Computed values

Task: estimate the DFT (r2SCAN) result for RbPt4Si (Cmcm) (spin polarization neglected).
Answer: density 12.62 g/cm³, cohesive energy 5.14 eV/atom and states at Fermi level 0.39 per eV per atom

Task: estimate the DFT (r2SCAN) result for AuCrO2 (R-3m).
Answer: volume 12.0 Å³ per atom

Q: What does hybrid DFT (HSE06) give for Mg2BeAs2 (I-42d)?
A: The calculated band gap is 1.38 eV.

Task: estimate the r²SCAN+rVV10 result for TlAgCdSe2 (Pnma).
Answer: formation energy -0.44 eV per atom